Calculated properties

HSE run on tetragonal MgOSc2Zr (P4/mmm), neutral scandium vacancy (V_Sc), 40-atom cell finished: DOS near EF (about ±0.4 eV) = 0.483 states/eV per atom
HSE run on Ti6C3O2 (C2/m) finished: DOS near EF (about ±0.4 eV) = 0.276 states/eV per atom
HISS run on rhombohedral Ir2La6RhRu (R3) finished: DOS near EF (about ±0.4 eV) = 0.448 states/eV per atom
GGA-PBEsol run on tetragonal AgBiSTe (P4/nmm), substitutional titanium impurity at the bismuth site (Ti_Bi), 1 in 8 finished: DOS near EF (about ±0.4 eV) = 0.165 states/eV per atom, spin polarization near EF = 29.87 %, net spin magnetisation per cell = 0.747 μ_B, maximum local spin moment = 0.531 μ_B
GGA-PBEsol run on monoclinic CaLaPtSi (Pm) finished: DOS near EF (about ±0.4 eV) = 0.720 states/eV per atom, Voigt–Reuss–Hill shear modulus = 22.41 GPa, VRH Young's modulus = 60.61 GPa, maximum phonon frequency at Γ (simulation cell) = 320.9 cm⁻¹, excess enthalpy over a mechanical mixture of P21/m Ca2PtSi and P21/m La2PtSi = 2.351 meV per atom, Poisson's ratio from the Hill-averaged bulk and shear moduli = 0.353
r²SCAN run on tetragonal AgCu2Se4Sn (I-42m), substitutional bismuth impurity at the tin site (Bi_Sn), 1 in 4 finished: DOS near EF (about ±0.4 eV) = 0.511 states/eV per atom
vdW-DF2 run on monoclinic Al4Mo (Cm) finished: DOS near EF (about ±0.4 eV) = 0.381 states/eV per atom
vdW-DF2 run on orthorhombic Au8Hf3Sc3 (Amm2) finished: DOS near EF (about ±0.4 eV) = 0.693 states/eV per atom
optB88-vdW run on Cr3Si-type PtTi3 finished: DOS near EF (about ±0.4 eV) = 1.264 states/eV per atom
HSE run on trigonal K3Nb2O9Zr (P-3m1), neutral zirconium self-interstitial (Zr_i), 30-atom cell finished: DOS near EF (about ±0.4 eV) = 0.176 states/eV per atom
r²SCAN run on triclinic GeSn2Te4 (P-1) finished: DOS near EF (about ±0.4 eV) = 0.367 states/eV per atom
HSE run on trigonal C3Cr2N3Ti4 (P3m1), neutral chromium on the titanium site (Cr_Ti) (site 4 of 4), 48-atom cell finished: DOS near EF (about ±0.4 eV) = 0.143 states/eV per atom, spin polarization near EF = -31.78 %, net spin magnetisation per cell = 23.87 μ_B, maximum local spin moment = 2.629 μ_B